DFT results

LDA gives the (001) facet of pyrite-type palladium diselenide (d_slab = 6.3 Å) (remark: doubtful: it includes the strain energy of another functional's geometry) a surface energy σ of 0.48 J/m^2.
MACE-MPA-0+D3(BJ) (machine-learned potential) predicts that the (11-20) facet of lanthanum yttrium oxide [P3m1, trigonal] (d_slab = 3.8 Å) has a surface energy σ of 1.22 J/m^2.
PBEsol predicts that the (001) facet of copper (d_slab = 7.1 Å) has a surface energy σ of 1.79 J/m^2. As measured, Cu (fcc, Fm-3m) has a mean surface energy of 1.75 J/m².
MACE-MPA-0 (machine-learned potential) predicts that the (010) facet of Ti3MoN2 [Imm2, orthorhombic] (d_slab = 6.2 Å) has a surface energy σ of 1.94 J/m^2.
PBE gives the (100) facet of Cu2ScN2I [I-4m2, tetragonal] (d_slab = 8.1 Å) a surface energy σ of 0.53 J/m^2.
SevenNet-0 (machine-learned potential) predicts that the (110) surface of AlN [F-43m] (9.3 Å film) has a surface energy σ of 2.16 J/m^2.
LDA predicts that the (100) facet of CaBe2Ge2 [P4/nmm, tetragonal] (d_slab = 6.1 Å) (remark: doubtful: it includes the strain energy of another functional's geometry) has a surface energy σ of 1.40 J/m^2.
PBE gives the (110) surface of SnSeS [Imma] (10.8 Å film) a surface energy σ of 0.24 J/m^2.
PBE gives the (010) facet of ordered Cd0.5Zn0.5Se [Cm, monoclinic] (d_slab = 6.2 Å) (remark: doubtful: it includes the strain energy of another functional's geometry) a surface energy σ of 0.24 J/m^2.
r²SCAN predicts that the (100) facet of Cd3Se2S [Imm2, orthorhombic] (d_slab = 6.5 Å) (remark: doubtful: it includes the strain energy of another functional's geometry) has a surface energy σ of 0.41 J/m^2.
PBE predicts that the (001) facet of Fe3Ni2 [Immm, orthorhombic] (d_slab = 13.3 Å) has a surface energy σ of 2.19 J/m^2.
PBEsol predicts that the (111) surface of L12 AuCu3 [Pm-3m] (8.6 Å film) has a surface energy σ of 1.39 J/m^2.
PBE gives the (110) facet of B2 cobalt aluminide (d_slab = 8.1 Å) a surface energy σ of 2.17 J/m^2.
PET-MAD-S 1.6 (machine-learned potential) predicts that the (10-11) facet of brizziite (sodium antimonate) (d_slab = 4.5 Å) has a surface energy σ of 0.99 J/m^2.
MACE-MPA-0 (machine-learned potential) gives the (111) facet of manganese [Fm-3m, cubic] (d_slab = 18.2 Å) a surface energy σ of 2.20 J/m^2.
PBEsol predicts that the (001) facet of C54 titanium digermanide (d_slab = 13.1 Å) has a surface energy σ of 1.76 J/m^2.
r²SCAN+rVV10 gives the (11-20) facet of AlB2-type ThAl2 (d_slab = 6.6 Å) a surface energy σ of 1.72 J/m^2.
PBE gives the (010) surface of PtPdSi2 [Pmc21] (12.2 Å film) a surface energy σ of 1.87 J/m^2.
PBEsol predicts that the (11-20) facet of WC-type niobium nitride (d_slab = 7.3 Å) has a surface energy σ of 3.21 J/m^2.
PBE predicts that the (001) facet of 2-manganese tetraphosphide (d_slab = 9.8 Å) (remark: doubtful) has a surface energy σ of 1.72 J/m^2.
r²SCAN predicts that the (110) facet of ordered InP0.5As0.5 [I-42d, tetragonal] (d_slab = 12.9 Å) has a surface energy σ of 0.65 J/m^2.
MACE-MPA-0+D3(BJ) (machine-learned potential) gives the (100) facet of ordered Sr0.5Ca0.5TiO3 [I-42m, tetragonal] (d_slab = 10.8 Å) a surface energy σ of 1.27 J/m^2.
r²SCAN predicts that the (100) facet of orthorhombic nickel germanide (d_slab = 8.0 Å) (remark: doubtful: it includes the strain energy of another functional's geometry) has a surface energy σ of 1.95 J/m^2.
r²SCAN gives the (111) facet of CaF2-type nickel disilicide (d_slab = 12.4 Å) (remark: doubtful: it includes the strain energy of another functional's geometry) a surface energy σ of 1.13 J/m^2.
SCAN predicts that the (110) facet of RuAl2 [I4/mmm, tetragonal] (d_slab = 13.3 Å) (remark: doubtful: it includes the strain energy of another functional's geometry) has a surface energy σ of 2.06 J/m^2.
PBEsol predicts that the (11-20) facet of ordered Al0.5In0.5N [R3m, rhombohedral] (d_slab = 8.2 Å) has a surface energy σ of 1.57 J/m^2.
PBE gives the (11-20) facet of Be2BiI [P3m1, trigonal] (d_slab = 4.1 Å) (remark: doubtful: it includes the strain energy of another functional's geometry) a surface energy σ of 0.10 J/m^2.
PBE predicts that the (100) surface of HfZrO4 [I-4m2] (4.0 Å film) has a surface energy σ of 0.80 J/m^2.
rigid-ion Morse (force field) predicts that the (001) surface of MgGeO3 [C2/m] (11.8 Å film) has a surface energy σ of 1.13 J/m^2.
PBE predicts that the (110) surface of chalcopyrite ZnGeP2 [I-42d] (7.7 Å film) (remark: doubtful: it includes the strain energy of another functional's geometry) has a surface energy σ of 0.72 J/m^2.
PBE predicts that the (0001) facet of corundum-type rhodium(III) oxide (d_slab = 9.3 Å) has a surface energy σ of 1.19 J/m^2.
PBE predicts that the (0001) facet of Cu3Ga [P63/mmc, hexagonal] (d_slab = 8.5 Å) has a surface energy σ of 1.08 J/m^2.